| crystal | symmetry | functional | remark | net magnetic moment [μB per atom] |
|---|---|---|---|---|
| C4N6 | Cmce, orthorhombic | r²SCAN+rVV10 | - | 0.00 |
| Co3Ga2Ta | P-3m1, trigonal | PBEsol | - | 0.33 |
| α-sodium manganese dioxide | C2/m, monoclinic | r²SCAN+U | - | 0.00 |
| Zr3TaC4 | R-3m | r2SCAN | - | 0.00 |
| GaLaTe2 | R-3m, rhombohedral | r2SCAN | - | 0.00 |
| As2CrV | Pmc21, orthorhombic | r2SCAN | - | 0.00 |
| AsS3Sc4 | I4/mmm, tetragonal | r2SCAN | - | 0.00 |
| InGeTe3 | P-31m | HSE06 | - | 0.00 |
| michenerite (BiPdTe) | - | r2SCAN | - | 0.00 |
| B2C2Ca | I4/mcm, tetragonal | HSE06 | - | 0.00 |
| AgLuTe2 | P3m1, trigonal | r²SCANh | - | 0.00 |
| HfIrZn | Pnma | r2SCAN | - | 0.00 |
| ErCu2Ga2 | I4/mmm | r2SCAN | 4f moments left out | 0.00 |
| Fe2WO6 | P42/mnm | r²SCAN+U | - | 0.00 |
| AlGe | P21/c, monoclinic | r2SCAN | - | 0.00 |
| ordered CdSn0.5Ge0.5N2 | Pmn21, orthorhombic | r2SCAN | - | 0.00 |
| CdSnSbP | Cc | r2SCAN | - | 0.00 |
| Ta6Si5 | Ibam | r2SCAN | - | 0.00 |
| CdMg2S2Se | Cmc21, orthorhombic | r²SCAN+rVV10 | - | 0.00 |
| CuPt7 | Fm-3m, cubic | r2SCAN | - | 0.00 |
| Cr4CuGaTe8 | F-43m, cubic | r2SCAN | the magnetic order is undecided | 0.85 |
| BiNiO4 | I41md, tetragonal | r²SCAN+U | - | 0.17 |
| La4O4Se2S | Amm2 | r²SCAN+rVV10 | - | 0.00 |
| HfTe5 (hafnium pentatelluride) | Cmcm, orthorhombic | r²SCAN+rVV10 | - | 0.00 |